Simulation summary

1. Se vacancy in freestanding monolayer 1T-SnSe<sub>2</sub>: r2SCAN+rVV10 + SOC (remark: a carrier spreads over the cell; such values missed their lab check) (+2/+1) double donor level above the valence band 0.16 eV, (+2/+1) double donor level below the conduction band 0.92 eV, ε(+2/+1) vs. vacuum -6.14 eV, (+1/0) donor level above the valence band 0.59 eV, (+1/0) donor level below the conduction band 0.48 eV, ε(+1/0) vs. vacuum -5.70 eV